Computed values

Within LAK on r²SCAN geometries, an In atom (neighbours O at 2.13, 2.17, 2.20, 2.23, 2.29 and 2.44 Å; nearest metal Ga at 3.29 Å; 5.29 Å from the defect) at an O vacancy (charge +1; the missing O was bonded to 3 Ga; nearest metals Ga at 1.7 Å, Ga at 2.1 Å, Ga at 2.4 Å, Ga at 3.4 Å and In at 3.6 Å) in amorphous multicomponent oxide with In, Ga and Zn cations in a mole ratio of 1:4:1 (remark: a learned potential made the glass; this form is never the stable one in HSE06) is found to have a net s spin on the atom (in its PAW sphere) of 0.002 electrons, a net p spin on the atom (in its PAW sphere) of 0.002 electrons and a net d spin on the atom (in its PAW sphere) of 0.001 electrons.
Within rev-vdW-DF2, Ti–ring bond cleavage on Al-terminated Al₃Ti(110) (Ti(cyclo[CCHCHCHCHCH])(C₆H₆)* → Ti(C₆H₆)* + cyclo[CCHCHCHCHCH]*) (remark: this method puts whole depositions too far uphill) is found to have a reaction energy (each species adsorbed separately) of -0.35 eV.
Within optB88-vdW on rev-vdW-DF2 geometries, an ordered monolayer of the amine C10H6F17N (R-NH2 → RNH2*, R = 1H,1H,2H,2H-perfluorodecyl) on bare Mo(110) surface (molecules packed at 3.58 per nm², 1 to a cell) (remark: this kind of calculation missed its lab check; such changes were mostly too negative; noisy by about 0.05 eV) is found to have a change in work function on coating of -1.16 eV.
Within harmonic transition-state theory on optB88-vdW//rev-vdW-DF2, the surface reaction CH₃NC(CH₃)(O)NCH₃* + O* ⟶ CH₃NC(CH₃)(O)NCH₂* + OH* on the Co(0001) slab (remark: the same calculation in rev-vdW-DF2 missed its lab check on barriers) is found to have a log10 of the forward rate constant in s⁻¹ (200 °C, per site at unit coverages) of 0.2, a log10 of the forward rate constant in s⁻¹ (300 °C, per site at unit coverages) of 2.4, a log10 of the forward rate constant in s⁻¹ (400 °C, per site at unit coverages) of 4.0 and a log10 of the backward rate constant in s⁻¹ (300 °C, per site at unit coverages) of 4.1.
The reaction Ru(chd)(CO)3 → RuC8H7O2* + H* + CO* (in which further bonds part too; Ru(chd)(CO)3 = tricarbonyl(1,3-cyclohexadiene)ruthenium) on clean Cu(111) surface (0.88 nm² supercell, gas pressure 10 Pa) was studied in transition-state theory on rev-vdW-DF2//r²SCAN+rVV10 (remark: this method missed its lab check on sticking probabilities; a lower, reacted state exists; with estimated vibrations), where its Arrhenius activation energy of the reaction from the adsorbed state (250 °C) equals 1.15 eV, its log10 of the rate constant of the reaction from the adsorbed state in s⁻¹ (250 °C) equals 3.3 and its log10 of the reaction probability per collision (250 °C) equals -9.9.
Within r²SCAN on HSE06 geometries, the O self-interstitial (Oᵢ) in monoclinic hafnium(IV) oxide (charge -1, spin 1/2, about C1 symmetry, nucleus: O with 1 O at 2.03 Å and 3 Hf at 2.08 to 2.20 Å, 2.03 Å from the atom with the most spin) (remark: this charge is never the stable one) is found to have a quadrupole coupling eQVzz/h of ¹⁷O of -3.91 MHz and a net spin on the atom (in its Voronoi cell) of 0.374 electrons.
Within PBE0-D4//rev-vdW-DF2, solid Nb(acac)(OEt)4 (hypothetical molecular crystal isostructural with its tantalum counterpart, space group P21/c, 4 formula units per primitive cell) (remark: the same calculation in rev-vdW-DF2 missed its lab check on differences between like compounds) is found to have a static sublimation energy (no vibrations) of 110.3 kJ/mol, a sublimation enthalpy at 298 K (estimated as the static energy minus 2RT) of 105.3 kJ/mol and a D4 dispersion part of the static sublimation energy of 109.1 kJ/mol.
A vacancy of Si in HfSiO4 [I41/amd] (in its lowest form at each charge) was studied in HSEsol (remark: the same atoms are lower as another defect; the supercell may bias an open shell's anisotropy; not checked against measurements), where its lowest principal value of the elastic dipole (positive if it expands the crystal) (charge 0) equals -3.1 eV, its middle principal value of the elastic dipole (positive if it expands the crystal) (charge 0) equals 6.1 eV and its highest principal value of the elastic dipole (positive if it expands the crystal) (charge 0) equals 12.3 eV.
a Si dangling bond (backed by two Ge and one Si) with As in place of the Si near the interface of HfO2/SiO2 on Si0.75Ge0.25(001) strained to Si (in Si₀.₇₅Ge₀.₂₅, 0.6 Å from interface 4 (lower (001) face of Si₀.₇₅Ge₀.₂₅, against SiO₂)) was studied in DFT-HSE06 (remark: one site in one model; not checked against measurements), where its passivation reaction energy (negative if exothermic) exchanging atoms with grey As and Si (Fermi level at mid-gap of Si0.75Ge0.25) equals -1.52 eV.
Within ωB97M-V//PBE0-D3(BJ), the gas-phase reaction YCl2(NCO) → YCl2 + NCO (remark: not checked against measurements) is found to have a bond dissociation enthalpy at 298 K of 516.2 kJ/mol, a Gibbs energy of reaction at 298 K and 1 bar of 470 kJ/mol, a Gibbs energy of reaction at 500 K and 1 bar of 437 kJ/mol and a Gibbs energy of reaction at 700 K and 1 bar of 403 kJ/mol.
The reaction AsH2C(CH3)3(g) → AsHC(CH3)3* + H* (dissociative adsorption) at neighbouring atoms of two dimers in one row (bare Ge and bare Ge) on clean Si(001)-2×1 (2.36 nm² cell) was studied in RPBE//r²SCAN+rVV10 (remark: not checked against measurements; the path was followed in a higher electronic state), where its reaction energy (from the separated reactants to the product) equals -0.50 eV.
the reaction of adsorbed cyclo[C(CHCH₂)CHCHCHCHCH] with adsorbed O to adsorbed cyclo[C(CHCH)CHCHCHCHCH] and OH on Ru(0001) was studied in RPBE//rev-vdW-DF2 (remark: not checked against measurements), where its reaction energy (each species adsorbed separately) equals 0.49 eV.
the reaction AlFI2* → AlI2* + F* on Al/Ni-terminated NiAl(110) was studied in r²SCAN+rVV10//rev-vdW-DF2 (remark: the same calculation in rev-vdW-DF2 missed its lab check; a bond is so stretched that an adsorbate may be little more than its pieces), where its activation barrier from the adsorbed reactant equals 1.08 eV.
Within r²SCAN+rVV10, a shorted capacitor of polar (Pca21) Hf0.5Zr0.5O2 (001) between Mo(110) electrodes (8 cation planes thick, ordered alloy, bcc Mo strained to fit the film, abrupt single-domain model, polarization counted from cubic fluorite, with 1 O added for each outermost cation at its top interface, polarized away from the top interface, planes counted from the interface that the polarization points away from) (remark: not checked against measurements) is found to have an out-of-plane polar cation-anion offset in cation plane 1 of 0.30 Å, an out-of-plane polar cation-anion offset in cation plane 2 of 0.26 Å, an out-of-plane polar cation-anion offset in cation plane 3 of 0.27 Å, an out-of-plane polar cation-anion offset in cation plane 4 of 0.27 Å, an out-of-plane polar cation-anion offset in cation plane 5 of 0.27 Å and an out-of-plane polar cation-anion offset in cation plane 6 of 0.27 Å.
CH₃O adsorbed on the Rh (111) facet was studied in optB88-vdW//rev-vdW-DF2 (remark: the same calculation in rev-vdW-DF2 missed its lab check), where its formation energy (against CH4(g), H2O(g) and H2(g)) equals 0.76 eV.
The band of the bend of SiH bonded to four Si (2 modes per cell) at the reacting site after the step BH3(g) → BH2* + H* (at an adatom and the nearest rest atom (bare Si and bare Si)) on clean Si(111)-2×2 with adatoms (slab model with a cell area of 1.5 nm²) was studied in rev-vdW-DF2 (remark: the product may have lower forms), where its harmonic wavenumber (intensity-weighted mean) equals 543 cm-1.
fluorinated wurtzite ZnO(0001), with 5.6 bridging F per nm², after replacing 1.8 O per nm² by 2 F each (1.08 nm² cell) was studied in r²SCAN+rVV10 (remark: a rebuilt layer, which a real surface needn't reach; from a provisional projection; the polar slab has an unscreened field), where its mean ICOHP of the intact back bonds to F, O before the modification (surface Zn bonded to 1 F of the added atoms) equals -1.74 eV and its mean ICOHP of the intact back bonds to F, O after the modification (surface Zn bonded to 1 F of the added atoms) equals -1.71 eV.
Within transition-state theory on HSE06-D3(BJ)//r²SCAN+rVV10, methoxytrimethylsilane adsorbed on amorphous SiO₂ film surface with an areal OH density of 4.1/nm² (1.45 nm² periodic slab model) (remark: not checked against measurements; one patch of a glass that a learned potential made; the slab has a lower form) is found to have a Arrhenius activation energy of molecular desorption (250 °C) of 1.02 eV, a log10 of the rate constant of molecular desorption in s⁻¹ (150 °C) of 6.0, a log10 of the rate constant of molecular desorption in s⁻¹ (250 °C) of 8.3, a log10 of the rate constant of molecular desorption in s⁻¹ (350 °C) of 9.9 and a log10 of the rate constant of molecular desorption in s⁻¹ (450 °C) of 11.0.
Within HSE06 on r²SCAN geometries, an In atom (bonded to 6 O; 3.00 Å from the defect) at interstitial H (charge +1; as a hydroxyl; nearest metals In at 2.5 Å, Ga at 2.5 Å, Zn at 2.5 Å, In at 2.5 Å and In at 3.0 Å) in amorphous InGaZnO4 (remark: such values missed their lab check, which had only other elements; a learned potential made the glass) is found to have a quadrupole coupling C_Q of ¹¹⁵In of -200 MHz.
Within transition-state theory on rev-vdW-DF2//r²SCAN+rVV10, the reaction O-H* + Mo(NtBu)2(NMe2)2 → O-Mo(NtBu)2(NMe2)* + HNMe2 (Mo(NtBu)2(NMe2)2 = bis(tert-butylimido)bis(dimethylamido)molybdenum) on monoclinic ZrO₂(1̄11), hydroxylated (4.5 bridging OH per nm²) (1.33 nm² supercell, gas pressure 10 Pa) (remark: this method missed its lab check on sticking probabilities; a lower path may exist; includes a rearrangement of the surface) is found to have a Arrhenius activation energy of the reaction from the adsorbed state (250 °C) of 0.49 eV and a log10 of the rate constant of the reaction from the adsorbed state in s⁻¹ (250 °C) of 8.5.
Within DFT-HSE06, 2V_S (adjacent, on opposite sides of the layer) in free-standing monolayer 1T-ZrS₂ (remark: the same atoms are lower as another defect; the spin is unsure; a carrier spreads over the cell; such sites, shapes and spins missed their lab check) is found to have a net spin moment (charge +2) of 2 μB, a net spin moment (charge +1) of 3 μB and a net spin moment (charge 0) of 4 μB.
Within r²SCAN+rVV10, HBr/hydroxylated anatase TiO₂(001), terminal OH density 4.7 nm⁻² (molecular adsorption, coverage 0.78 nm⁻²) (remark: not checked against measurements; the real surface's reconstruction is left out; at best metastable, as a reacted form is lower in r2SCAN+rVV10) is found to have an adsorption energy (negative if bound) of -0.42 eV.
La on Si's site in 4H-SiC [P63mc] (4H polytype, quasi-cubic (k) Si site, charge -1, no free-carrier scattering, 1e20 defects/cm³, averaged over directions) was studied in PBEsol (partly with r²SCAN force constants) + T-matrix and Boltzmann transport (remark: the same calculation in r2SCAN missed its lab check on dopants that give free carriers; the defect's scattering is probably a little low; from a small supercell, whose images affect the defect strongly), where its lattice thermal conductivity at 300 K (free paths limited by boundaries to 20 nm) equals 24.2 W/(m K), its lattice thermal conductivity at 300 K (free paths limited by boundaries to 100 nm) equals 50.1 W/(m K) and its lattice thermal conductivity at 300 K (free paths limited by boundaries to 1000 nm) equals 75.5 W/(m K).
Li-Zr co-doped wurtzite GaN with 12.5% Li and 25% Zr on the cation sites (no applied stress, one SQS realization with cell contents Ga₃₀Zr₁₂Li₆N₄₈) was studied in DFT (LDA) (remark: not checked against measurements), where its longitudinal sound speed along c at open circuit equals 6.30 km/s.